CH3CHCH2* dissociation to CH3CCH2* + H* on the (110) face of the γ phase of TiAl, Al-terminated; RPBE//rev-vdW-DF2; activation energy (E_a) relative to the adsorbed reactant state: 1.09 eV; transition-state energy referenced to the vapour-phase reactant: 1.17 eV
elementary step Al(CH2CHCH2)Cl* → Al(CH2CHCH2)* + Cl* at the Al/Ir-terminated (110) surface of IrAl; r2SCAN+rVV10//rev-vdW-DF2 (remark: the same calculation in rev-vdW-DF2 missed its lab check); activation energy (E_a) relative to the adsorbed reactant state: 1.04 eV
surface reaction Mo(N(CH3)2)4(ads) → Mo(CH3NCH2)(N(CH3)2)3(ads) + H(ads) on Mo(110) at a preadsorbed B coverage of 24.0 nm⁻², slab cell with a surface area of 1.75 nm²; r2SCAN+rVV10//rev-vdW-DF2 (remark: the same calculation in rev-vdW-DF2 missed its lab check on clean surfaces' barriers; the search may have missed a lower arrangement of the layer); activation energy (E_a) relative to the adsorbed reactant state: 0.94 eV; reverse activation energy relative to the separately adsorbed products: 1.91 eV; transition-state energy referenced to the vapour-phase reactant: -3.48 eV
reaction IrCp(CO)* → Ir(CO)* + (Cp)* on Ir(111); optB88-vdW//rev-vdW-DF2 (remark: the same calculation in rev-vdW-DF2 missed its lab check); activation energy (E_a) relative to the adsorbed reactant state: 0.60 eV
elementary step SiH3Cl* → SiH3* + Cl* at the Co/Si-terminated (110) surface of CoSi2; r2SCAN+rVV10//rev-vdW-DF2 (remark: the same calculation in rev-vdW-DF2 missed its lab check; it probably has a faster way to split); activation energy (E_a) relative to the adsorbed reactant state: 0.43 eV; transition-state energy referenced to the vapour-phase reactant: -0.08 eV
reaction CH3CH(CH3)NCH(O)CHNCH(CH3)CH3* → iPr-dad* + O* on Ni(111), iPr-dad: 1,4-diisopropyl-1,4-diazabutadiene; rev-vdW-DF2 (remark: this method missed its lab check); activation energy (E_a) relative to the adsorbed reactant state: 0.42 eV
elementary step CH3OH* → CH2OH* + H* at the Al/Sc-terminated (111) surface of Al3Sc; rev-vdW-DF2 (remark: this method missed its lab check); activation energy (E_a) relative to the adsorbed reactant state: 1.47 eV; transition-state energy referenced to the vapour-phase reactant: 0.58 eV
the reaction Ru(EtCp)(dmpd)* → Ru(cyclo[C(CHCH3)CHCHCHCH])(dmpd)* + H* on Ru(0001) precovered with 1.3 (EtCp) per nm², 1.59 nm² cell, dmpd: 2,4-dimethylpentadienyl; RPBE//rev-vdW-DF2 (remark: the reactant is unbound in this method, so this means little); activation energy (E_a) relative to the adsorbed reactant state: 0.77 eV
surface step RhO(acac)* → RhO* + acac* on the Rh(211) surface, acac: acetylacetonate; r2SCAN+rVV10//rev-vdW-DF2 (remark: the same calculation in rev-vdW-DF2 missed its lab check; the slab's lower magnetic state isn't used); activation energy (E_a) relative to the adsorbed reactant state: 0.31 eV
scission of surface-bound Al(CH3)Cl2 into surface-bound AlCl2 and CH3 on the Al termination of θ-CuAl2(001); optB88-vdW//rev-vdW-DF2 (remark: the same calculation in rev-vdW-DF2 missed its lab check); activation energy (E_a) relative to the adsorbed reactant state: 0.79 eV; transition-state energy referenced to the vapour-phase reactant: -0.95 eV
the reaction Hf(CH3NCH2)* → Hf* + CH3NCH2* on Hf/N-terminated HfN(100); r2SCAN+rVV10//rev-vdW-DF2 (remark: the same calculation in rev-vdW-DF2 missed its lab check; the program warned about an electronic state); activation energy (E_a) relative to the adsorbed reactant state: 1.53 eV
reaction Co(iPr-amd)* → Co* + iPr-amd* on Co(0001), iPr-amd: N,N'-diisopropylacetamidinate; rev-vdW-DF2 (remark: this method missed its lab check); activation energy (E_a) relative to the adsorbed reactant state: 0.55 eV
H transfer from adsorbed SiH2I to the Ni/Si-terminated NiSi(010) surface (unit cell with b < a < c) to give SiHI* and H*; rev-vdW-DF2 (remark: this method missed its lab check; the barrier may be too low, as DFT didn't follow the whole path); activation energy (E_a) relative to the adsorbed reactant state: 0.34 eV
cleavage of hydrogen from surface-bound CH2NH2, with CHNH2 and H both staying adsorbed, on Al3Ti(110) terminated by aluminum; optB88-vdW//rev-vdW-DF2 (remark: the same calculation in rev-vdW-DF2 missed its lab check); activation energy (E_a) relative to the adsorbed reactant state: 1.06 eV
the reaction cyclo[CH2CHCHCHCHCH]* → C6H6* + H* on Si-terminated C49-TiSi2(021) (axes a < c < b); RPBE//rev-vdW-DF2 (remark: the surface itself rearranges); activation energy (E_a) relative to the adsorbed reactant state: 0.28 eV
Pt(CH2)(CH3)* decomposition to Pt(CH3)* + CH2* on an Si-terminated PtSi(011) slab with axes labelled so that b < a < c; r2SCAN+rVV10//rev-vdW-DF2 (remark: the same calculation in rev-vdW-DF2 missed its lab check); activation energy (E_a) relative to the adsorbed reactant state: 0.44 eV